Computed values

compound	symmetry	method	cell volume per atom [Å³ per atom]
Cd-Al compound Cd3Al5	P2/m	GGA-PBEsol	18.6